{"compound": "GdPtSi", "space_group": "I41md", "system": "(110) surface, 5.8 Å film", "method": "DFT-PBEsol", "DOS near EF (about ±0.2 eV) [states/eV per atom]": 0.788, "spin polarization P close to the Fermi level [%]": -12.40, "highest spin moment of any atom [μB]": 6.963}
{"compound": "Y3AsS2", "space_group": "P-3m1", "method": "SOGGA", "DOS near EF (about ±0.2 eV) [states/eV per atom]": 0.378}
{"compound": "Ca3 Ni1 Pd1", "space_group": "P21/m", "method": "DFT-PBEsol", "DOS near EF (about ±0.2 eV) [states/eV per atom]": 0.517}
{"compound": "Co3 Fe4 Pd1", "space_group": "I4/mmm", "method": "DFT-PBEsol", "DOS near EF (about ±0.2 eV) [states/eV per atom]": 0.762, "spin polarization P close to the Fermi level [%]": -62.27, "Voigt–Reuss–Hill shear modulus [GPa]": 75.75, "Hill-averaged Young's modulus [GPa]": 202.9, "elastic constant C11 [GPa]": 298.5, "elastic constant C12 [GPa]": 123.1}
{"compound": "(10-10) Ge2 La1 Pt2 Sc1 surface", "space_group": "P-3m1", "system": "11.3 Å film", "method": "DFT (r2SCAN)", "DOS near EF (about ±0.2 eV) [states/eV per atom]": 0.556}
{"compound": "(010) Al6 Co5 Ir1 surface", "space_group": "Cmmm", "system": "6.1 Å film", "method": "DFT (r2SCAN)", "DOS near EF (about ±0.2 eV) [states/eV per atom]": 0.713}
{"compound": "Al5 Co2 Ni2 Pt1", "system": "slab cut parallel to the (101) plane, about 8 Å thick (on the ordered crystal's own axes)", "method": "hybrid DFT (HSE06)", "DOS near EF (about ±0.2 eV) [states/eV per atom]": 0.236, "spin polarization P close to the Fermi level [%]": 6.99, "highest spin moment of any atom [μB]": 1.804}
{"compound": "(110) Au1 Mo1 Ti2 surface", "space_group": "Fm-3m", "system": "8.9 Å film", "method": "hybrid DFT (HSE06)", "DOS near EF (about ±0.2 eV) [states/eV per atom]": 0.561}
{"compound": "(010) Ga surface", "space_group": "Cmcm", "system": "12.0 Å film", "method": "LDA+SOC", "DOS near EF (about ±0.2 eV) [states/eV per atom]": 0.432}
{"compound": "(100) Ba1 Ga1 Pt1 surface", "space_group": "P4/nmm", "system": "6.9 Å film", "method": "DFT-PBEsol", "DOS near EF (about ±0.2 eV) [states/eV per atom]": 0.628}
{"compound": "Pt2Ni5Ga2", "space_group": "C2/m", "system": "(110) surface, 13.5 Å film", "method": "DFT (r2SCAN)", "DOS near EF (about ±0.2 eV) [states/eV per atom]": 1.205}
{"compound": "(11-20) Ag1 Ba1 F6 surface", "space_group": "R-3m", "system": "11.3 Å film", "method": "DFT (r2SCAN)", "DOS near EF (about ±0.2 eV) [states/eV per atom]": 0.433}
{"compound": "(100) Ga5 Hf1 Mg2 surface", "space_group": "I4/mmm", "system": "8.0 Å film", "method": "hybrid DFT (HSE06)", "DOS near EF (about ±0.2 eV) [states/eV per atom]": 0.406}
{"compound": "Fe3Al2", "space_group": "Fdd2", "system": "(100) surface, 8.6 Å film", "method": "HISS", "remark": "doubtful: the cells may differ in a second way, such as a distortion that only some of them made, so their differences needn't come from the stated change", "DOS near EF (about ±0.2 eV) [states/eV per atom]": 0.189, "spin polarization P close to the Fermi level [%]": 16.88, "highest spin moment of any atom [μB]": 3.137}
{"compound": "NiFe", "space_group": "I41/amd", "method": "BEEF-vdW", "DOS near EF (about ±0.2 eV) [states/eV per atom]": 1.049, "mean Fermi speed [10⁵ m/s]": 2.561, "spin polarization P close to the Fermi level [%]": -71.82, "highest spin moment of any atom [μB]": 2.675, "experiment": "Fe0.5Ni0.5 (alloy, Fm-3m): ordered moment 2.54 μB (single crystal, for Fe, 300 K, disordered, neutron scattering)"}
{"compound": "Au2 Mg1 Sc1", "system": "slab cut parallel to the (110) plane, about 9 Å thick", "method": "DFT (LDA)", "DOS near EF (about ±0.2 eV) [states/eV per atom]": 0.627}